Simulation summary

| Crystal | System | Functional | Remark | Isotropic HFCC (27Al) of the atom with the largest spin population, charge state +1 [MHz] |
|---|---|---|---|---|
| Si4O5N2/Si(001) | Si dangling bond (backed by three Si, a model of the Pb1 centre) with Al in place of the Si near the interface, Si side of interface 2, d = 1.1 Å | DFT-HSE06 | one site in one model; this method missed its lab check | 748.8 |